Calculated properties

Task: estimate the r²SCAN result for substitutional N on a threefold-coordinated Ge site with three Ge neighbors near the Al2O3/Ge(001) interface (distance from interface 2 0.5 Å, within Ge, underside (001) face adjoining Al2O3) (remark: one site in one model; one charge is only metastable; the same calculation in HSE06 missed its lab check).
Answer: trap energy E_T − E_V for the 0/-1 transition, referenced to the Ge valence band 0.29 eV